Calculated properties

FeAl2Ge (P2/m)
functional: DFT-r2SCAN
density: 4.93 g/cm^3
E_hull (compound itself excluded from the hull): 36 meV atom⁻¹
atomisation energy per atom: 4.08 eV/atom
density of states at the Fermi energy: 0.01 per eV per atom

ScTi3N5 (Cmc21)
functional: DFT-r2SCAN
net magnetization: 0.0 μB/atom

MoMn(211) surface (Pm-3m, #221)
functional: DFT-r2SCAN
specific surface energy: 2.3 J m⁻²

CaMnFeNbN4(102) surface (P-421m, #113)
functional: DFT-r2SCAN
specific surface energy: 1.5 J m⁻²

B13O6S9 (P321, #150)
functional: r2SCAN+rVV10
heat of formation: -1.2 eV/atom

CaGa2Te4 (I422)
functional: DFT-r2SCAN
density: 5.16 g/cm^3
atomisation energy per atom: 3.20 eV/atom

BiCu4O4 (C2/m, #12)
functional: r2SCAN+rVV10
theoretical E_gap: 0.8 eV

BeCr2O4 (Fd-3m), (111) surface
functional: DFT-r2SCAN
remark: may be polar
specific surface energy: 2.1 J m⁻²

Fe3Ni (Pm-3n)
functional: DFT-r2SCAN
volume: 12 Å3/atom

AlNbMoO7 (P21/c)
functional: r2SCAN+rVV10
density: 5.05 g/cm^3
E_hull (compound itself excluded from the hull): 43 meV atom⁻¹
atomisation energy per atom: 6.32 eV/atom

LiSi2N3 (Imm2, #44)
functional: DFT-r2SCAN
heat of formation: -1.3 eV/atom

Hf2Mn4Zn3C3 (C2/m, #12)
functional: DFT-r2SCAN
theoretical E_gap: 0.0 eV

Y2Fe2GaGe2Si (P1)
functional: DFT-r2SCAN
bulk modulus B0: 103 GPa

CuGa3O5 (Pnma)
functional: DFT-r2SCAN
density: 6.00 g/cm^3
E_hull (compound itself excluded from the hull): 39 meV atom⁻¹
atomisation energy per atom: 4.75 eV/atom

Sc2Ir5Si2B (P4/mbm)
functional: DFT-r2SCAN
heat of formation: -0.7 eV/atom

AuSn2SiAs3 (P1, #1)
functional: r2SCAN+rVV10
density: 7.10 g/cm^3
E_hull (compound itself excluded from the hull): 43 meV atom⁻¹
atomisation energy per atom: 3.61 eV/atom
density of states at the Fermi energy: 0.20 per eV per atom

MgHf3Mo (P213)
functional: DFT-r2SCAN
density: 10.75 g/cm^3
E_hull (compound itself excluded from the hull): 263 meV atom⁻¹
atomisation energy per atom: 5.07 eV/atom
density of states at the Fermi energy: 1.16 per eV per atom

Co2ZnGe (P-6m2)
functional: DFT-r2SCAN
heat of formation: 0.1 eV/atom

Au2RuO6 (Ccce, #68)
functional: DFT-r2SCAN
theoretical E_gap: 0.1 eV

VSb3S6 (P21/m, #11)
functional: r2SCAN+rVV10
volume: 24 Å3/atom

Hf2VMoSb2 (P-4m2, #115)
functional: DFT-r2SCAN
heat of formation: -0.3 eV/atom

AlN (F-43m, #216)
functional: DFT-r2SCAN
r2SCAN-calculated ε_inf: 4.26
experiment: electronic permittivity = 4.2 (zinc blende)

Na3TbHfO5 (P4/nmm, #129)
functional: DFT-r2SCAN
density: 5.65 g/cm^3
E_hull (compound itself excluded from the hull): 318 meV atom⁻¹

Ti2Nb3Fe10Sn5 (I4/mmm, #139)
functional: DFT-r2SCAN
density: 8.61 g/cm^3
E_hull (compound itself excluded from the hull): 59 meV atom⁻¹
atomisation energy per atom: 4.65 eV/atom
density of states at the Fermi energy: 0.54 per eV per atom

Ta2VO7 (C2, #5)
functional: r2SCAN+U+rVV10
density: 6.65 g/cm^3
E_hull (compound itself excluded from the hull): 61 meV atom⁻¹

Mg2MnWN4 (P21, #4)
functional: DFT-r2SCAN
heat of formation: -0.9 eV/atom

NiAlGe2 (P4/nmm, #129), no spin
functional: DFT-r2SCAN
volume: 16 Å3/atom

NdFe10Si2 (Immm, #71)
functional: DFT-r2SCAN
remark: 4f moments left out
net magnetization: 1.9 μB/atom
experiment: NdFe10Si2 (ThMn12 type, I4/mmm): saturation moment per atom = 1.52 μB (77 K)

Ba3Zn2O5 (Pbca, #61)
functional: DFT-r2SCAN
net magnetization: 0.0 μB/atom

AuGeNbO5 (Pca21, #29)
functional: DFT-r2SCAN
volume: 11 Å3/atom

YPdGe (Imm2, #44)
functional: DFT-r2SCAN
net magnetization: 0.0 μB/atom

Be2AlO2N (P-3m1, #164)
functional: DFT-r2SCAN
density: 3.34 g/cm^3
E_hull (compound itself excluded from the hull): 121 meV atom⁻¹
atomisation energy per atom: 6.02 eV/atom